Formula, Symmetry, Method, Bulk modulus [GPa]
rhombohedral La2PtNi3, No. 166, r²SCAN, 122